Crystal; Functional; Remark; Thermodynamic threshold (T = 0 K) [eV]
gas-phase dissociative ionization e⁻ + Zn(NHMe) → Zn + NHMe⁺ (rearranged) + 2 e⁻; ωB97M-V//ωB97X-D3(BJ); not checked against measurements; 6.55